DFT results

r2SCAN predicts that a V_Zn (q = 0) center in Sr2CaZn in P4/mmm (zinc chemical potential at its upper limit) has an E_form of 0.72 eV. r2SCAN predicts that the Ag2BeSnS4 (103) surface in I-4 (outermost layer S, subsurface Be and, on the other side, outermost layer Sn, subsurface S) has an averaged surface energy E_surf of 0.57 J m⁻² and an average tensile surface stress (τ_11 + τ_22)/2 of 0.2 N/m. r2SCAN predicts that the (110) surface of Zr5BN4 in I4/m (ending in ZrN over ZrN and ZrB) has a Δz of surface Zr (positive away from the slab center) of -0.12 angstrom and a Δz of surface N (positive away from the slab center) of -0.09 angstrom. r2SCAN predicts that a random substitutional alloy of Sn1−xSix (x = 0.067) in Fd-3m has a volume of 34.1 Å³ per atom. r2SCAN gives the Cu3VSeS3 (02-21) surface in R3m (outermost layer V, subsurface 2 S, from the bulk band edges) a VBM depth below vacuum of 4.39 eV. r2SCAN gives the dilute limit of V doping in lautite (CuAsS) (remark: it replaces Cu; with a chemical potential of -0.17 eV for the replaced atom) a dissolution energy from the elemental solute of 0.00 eV. r2SCAN gives the AgSc(SO4)2 (001) surface in C2/m (outermost layer a half layer of Ag, subsurface O) a Δz of surface Ag (positive away from the slab center) of -0.31 angstrom. r2SCAN predicts that the alpha-Ta5Si3 (001) surface in I4/mcm (outermost layer a half layer of Si, subsurface 2 Ta) has an E_surf of 2.96 J m⁻². r2SCAN+rVV10 predicts that LaBi3O4I4 in Amm2 has an energy of exfoliation of 17.0 meV/Å², an E_exf per atom of 46 meV/atom and a ΔV_vac across the monolayer of 0.13 eV. r2SCAN predicts that the Fe7Co (10-11) surface in R-3m (outermost layer a half layer of Fe, subsurface Fe, Fe, Fe and Co) has a workfunction of 3.91 eV. HSE06 predicts that Au_i diffusion in α-quartz SiO2 (q = +1) (remark: this method missed its lab check) has a ΔE_m ([0 0 1] direction) of 0.29 eV. r2SCAN predicts that the DyRhIn5 (112) surface in P4/mmm (outermost layer 2 In, subsurface DyRhIn) has a Δz of surface In (positive away from the slab center) of 0.16 angstrom. r2SCAN+rVV10 gives the Sr3ScSb3 (010) surface in P2_1/c (outermost layer Sb, subsurface Sr, a half layer of Sr, a half layer of Sr and ScSb2, from the bulk band edges) an EA of 2.65 eV. r2SCAN+rVV10 with HSE06 band edges predicts that a Cd_In center in CdInPS in R3m has an acceptor ionization energy (−1/0) of 0.06 eV and an acceptor level (−1/0) below E_c of 1.52 eV. r2SCAN+rVV10 predicts that C4H4O4Pb in P2_1/c has a hull distance of 100 meV/atom, an atomisation energy per atom of 5.00 eV per atom, a ρ of 3.98 g/cm3 and a DFT+SOC formation energy of -0.767 eV per atom. r2SCAN predicts that the Zr6ON (10-10) surface in R-3 (outermost layer Zr6ON, subsurface Zr6ON) has a Δz of surface O (positive away from the slab center) of -0.11 angstrom and a Δz of surface N (positive away from the slab center) of -0.17 angstrom.